According to DFT (PBEsol), the (100) surface of SrPd2Ge2 in I4/mmm (6.5 Å film) has a surface energy of 1.0 J/m2. At the DFT (PBE) level, the (110) facet of Pt2AgZn in P4/mmm, #123 (8.1 Å thick layer) shows a surface energy of 1.4 J/m2. At the DFT (r2SCAN) level, the (010) facet of BaPI in Cc, #9 (5.1 Å thick layer) (remark: doubtful: the cells may differ in a second way, such as a distortion that only some of them made, so their differences needn't come from the stated change) shows a surface energy of 0.0 J/m2. At the MACE-MPA-0 (machine-learned potential) level, the (0001) surface of β-Ge3N4 in P63/m (7.8 Å film) shows a surface energy of 1.8 J/m2. According to DFT (PBEsol), the (001) surface of rock-salt MnO in Fm-3m (4.3 Å film) (remark: not the ground state) has a surface energy of 0.6 J/m2. At the DFT (PBE) level, the (10-10) facet of K2Sb2HfS6 in P-3, #147 (11.7 Å thick layer) (remark: doubtful: it includes the strain energy of another functional's geometry) shows a surface energy of 0.4 J/m2. When Bi (phase not stated) is measured, the mean surface energy is 0.501 J/m² (509 to 518 K). According to optB86b-vdW, the (11-20) facet of rhombohedral Bi (13.6 Å thick layer) (remark: doubtful: it includes the strain energy of another functional's geometry) has a surface energy of 0.6 J/m2. According to SevenNet-0 (machine-learned potential), the (001) facet of beta-MnO2 in P42/mnm, #136 (7.2 Å thick layer) (remark: not the ground state) has a surface energy of 1.6 J/m2. At the DFT (PBEsol) level, the (001) facet of galena (PbS) (18.1 Å thick layer) (remark: doubtful: it includes the strain energy of another functional's geometry) shows a surface energy of 0.2 J/m2. According to DFT (PBEsol), the (100) facet of LuNi2B2C in I4/mmm, #139 (3.4 Å thick layer) has a surface energy of 2.5 J/m2. According to DFT (PBE), the (100) facet of CuAs2 in Pnnm, #58 (4.7 Å thick layer) has a surface energy of 0.8 J/m2. At the DFT (PBEsol) level, the (001) facet of InGaS3 in C2/m, #12 (21.0 Å thick layer) shows a surface energy of 0.7 J/m2. According to DFT (PBEsol), the (001) facet of Cs2O in Pnnm, #58 (10.5 Å thick layer) has a surface energy of 0.3 J/m2. At the PET-OMat-S (machine-learned potential) level, the (11-20) surface of CoNiCu in P3m1 (4.9 Å film) shows a surface energy of 2.2 J/m2. According to DFT (PBEsol), the (010) facet of CoFe in Cmmm, #65 (8.0 Å thick layer) has a surface energy of 2.6 J/m2. According to DFT (PBEsol), the (110) surface of Mo2Cr in I4/mmm (4.3 Å film) (remark: doubtful) has a surface energy of 3.1 J/m2. At the PET-OMAD-S+D3(BJ) (machine-learned potential) level, the (110) facet of tetragonal LiBO2 (6.0 Å thick layer) shows a surface energy of 1.3 J/m2. According to DFT (PBEsol), the (0001) surface of LiAg2 in P-3m1 (13.7 Å film) (remark: doubtful: it includes the strain energy of another functional's geometry) has a surface energy of 0.8 J/m2. According to WC, the (111) facet of Au3Cu in Pm-3m, #221 (11.5 Å thick layer) (remark: doubtful: it includes the strain energy of another functional's geometry) has a surface energy of 1.1 J/m2. According to DFT-LDA, the (11-20) facet of CuPt-ordered In0.5Ga0.5Sb in R3m, #160 (11.2 Å thick layer) (remark: doubtful: it includes the strain energy of another functional's geometry) has a surface energy of 0.5 J/m2. At the RPBE level, the (100) facet of Z phase (NbCrN) (7.6 Å thick layer) (remark: doubtful: it includes the strain energy of another functional's geometry) shows a surface energy of 3.0 J/m2. At the DFT (PBE) level, the (11-20) facet of TiW3Al2C2 in P3m1, #156 (7.5 Å thick layer) (remark: doubtful: it includes the strain energy of another functional's geometry) shows a surface energy of 2.7 J/m2. At the DFT (r2SCAN) level, the (10-11) surface of NaIn2 in P6/mmm (8.3 Å film) (remark: doubtful: it includes the strain energy of another functional's geometry) shows a surface energy of 0.4 J/m2. At the PBE+D3(BJ) level, the (100) facet of Ga2InPAs2 in I-4m2, #119 (4.0 Å thick layer) (remark: doubtful: it includes the strain energy of another functional's geometry) shows a surface energy of 0.7 J/m2.